Simulation summary

hexagonal BiC2GeHf4 (P-6m2), Sb substituting for Ge (Sb_Ge), 1 in every 4 substituted; r2SCAN+D3(BJ)-ATM+SOC (remark: doubtful: it includes the strain energy of another functional's geometry); substitution energy 0.18 eV
Sc3GaAl2N6 (P-3m1), neutral Sc vacancy (site 1 of 2), 48-atom cell, from the pure elements; PBEsol (remark: doubtful); formation energy 8.85 eV
orthorhombic Cu2Sc2Sn (Cmmm), (110) slab, 15.8 Å slab; r2SCAN+SOC; surface energy 1.56 J/m²
Cd4SnSe5 (I4/mmm), (100) surface, 6.0 Å film; r2SCAN; mean distance to the nearest neighbour 2.747 Å; distance between the film's outermost nuclei 4.143 Å; shortest distance between two atoms 2.683 Å
tetragonal ordered K0.5Na0.5LiS (P4mm), Sr substituting for K (Sr_K), 1 in every 4 substituted; MACE-MPA-0+D3(BJ) (machine-learned potential); substitution energy -0.78 eV
rhombohedral S2Sc3 (R-3m), neutral Ar at an interstitial site (Ar_i), 35-atom host supercell, Sc-rich regime; PET-OMat-S (machine-learned potential); formation energy 0.98 eV
hexagonal Cu2GaZr (P63/mmc), (10-10) slab, 3.6 Å slab; SG4; density of states within about 0.2 eV of the Fermi level 0.911 states/eV per atom
monoclinic Al3Cu2Sr4 (C2/m); PET-MAD-S 1.6 (machine-learned potential); volume 28.4 Å³ per atom
tetragonal ordered RhIn0.2Al0.8 (P4/mmm); HSEsol; density of states within about 0.4 eV of the Fermi level 0.187 states/eV per atom
tetragonal Ge2Ti2V (P4/mbm), neutral Ge-on-vanadium antisite defect (Ge_V), 30-atom host supercell, chemical potentials taken from the elemental phases; r2SCAN; formation energy 1.86 eV
orthorhombic CSiW2 (Pmm2); r2SCAN; density of states within about 0.4 eV of the Fermi level 0.496 states/eV per atom; shear modulus (Hill average) 104.7 GPa; Young's modulus (Hill average) 277.0 GPa; Poisson's ratio (Hill average) 0.323; longitudinal speed of sound in a polycrystal 5.562 km/s; transverse speed of sound in a polycrystal 2.844 km/s
hexagonal SiTi2 (P-62m), (10-10) slab, 11.8 Å slab; r2SCAN; mean distance to the nearest neighbour 2.562 Å; distance between the film's outermost nuclei 10.25 Å; shortest distance between two atoms 2.498 Å